{"formula": "a-InGaZnO₄ (low density, 5.53 g/cc)", "case": "O atom (bonded to 3 In; 3.17 Å from the defect) at an O vacancy holding one H (charge -1; as H on metal; the missing O was bonded to 2 In and 1 Zn; nearest metals Zn at 1.7 Å, In at 1.7 Å, In at 2.3 Å, Zn at 3.2 Å and In at 3.3 Å)", "xc": "r²SCAN", "remark": "such values missed their lab check; a learned potential made the glass; metals trap two of the electrons, and in HSE06 such forms are almost never as stable as charge +1", "¹⁷O quadrupolar coupling constant C_Q [MHz]": 3.91, "quadrupole asymmetry parameter η": 0.79}